| compound | symmetry | method | remark | result |
|---|---|---|---|---|
| Sr2OsO6 | P-3, trigonal | DFT (r2SCAN) | without LO-TO splitting | highest zone-center phonon frequency 821 cm⁻¹ |
| BaVN3 | Cmcm, orthorhombic | DFT (r2SCAN) | - | lattice constant a 4.229 Å; lattice constant b 12.79 Å; lattice constant c 5.774 Å; density 4.900 g/cm³; mean distance to the nearest neighbour 1.827 Å; mean distance from V to its 4 nearest neighbours 1.814 Å |
| ordered W0.25Mo0.75S0.25Se1.75 | P3m1, trigonal | GFN1-xTB (tight binding) | doubtful: it relaxed to a cell whose proportions differ from the given one's by over 8% | theoretical smallest direct gap 0.730 eV |
| Cu2CoSnS4 | I-42m | DFT-PBEsol | not the ground state | density of states within about 0.2 eV of the Fermi level 0.481 states/eV per atom; spin polarisation near the Fermi level -48.07 %; largest spin moment on one atom 1.817 μB |